1. MnFe$_2$CoP$_2$ in Pmc2$_1$: r²SCAN NN Co–P separation 2.15 Å, NN Fe–P separation 2.18 Å, NN Mn–P separation 2.42 Å
2. CaAu$_6$Al in P4/mmm: r²SCAN calcium 3d density of states at the Fermi energy per eV per calcium atom 0.35, gold 5d density of states at the Fermi energy per eV per gold atom 0.10, aluminum 3p density of states at the Fermi energy per eV per aluminum atom 0.56
3. CaNbO$_4$ in P$\bar{1}$: r²SCAN electron mass 13° off the c-axis 1.8 mₑ, CB effective mass m$_e$* at 26° from the a* direction 2.6 mₑ, electron effective mass at 30° from the normal to the ac plane 7.8 mₑ
4. KAg$_2$FeV$_2$O$_8$ in P$\bar{3}$: r²SCAN+U B$_0$ 91 GPa
5. IrSe2 in P-1: HSE calculated band gap 0.84 eV [measured: IrSe2 (Pnma): optical gap 1.0 eV (298 K, approximate)]
6. Zn$_2$P$_2$O$_7$ in P$\bar{1}$: r²SCAN shear modulus G 46.4 GPa, Young's modulus (Y) 119 GPa, Poisson's ratio ν 0.28, theoretical density 4.16 g/cc, B 62.5 GPa, elastic anisotropy index Aᵁ 3.4 [measured: Zn2P2O7 (α, C2/c): density 4.13 g/cm³ (single crystal, X-ray density, X-ray diffraction)]
7. Gd(SeO$_4$)Cl in C2/m: r²SCAN μ_0M_s 0.71 T
8. ZnGa$_4$Al$_5$ in Pmmm: r²SCAN spectral extent of optical hyperbolicity 0.00 eV, interband ε$_2$ averaged over 800–2500 nm 40
9. Fe5CoPt2 in I4/mmm: r²SCAN mean Bader atomic volume of iron 10.8 Å³, mean Bader atomic volume of cobalt 12.0 Å³, mean Bader atomic volume of platinum 18.9 Å³
10. KNa$_2$PuO$_5$ in Immm: r²SCAN+U largest local spin moment inside an integration sphere 1.11 μB
11. Ce2CdN2Te2 in P42/nmc: r²SCAN NN Ce–N separation 2.30 Å, NN Cd–Te separation 2.82 Å
12. YHf2Ir2 in I4/mmm: r²SCAN DOS at E$_F$ 0.74 per eV per atom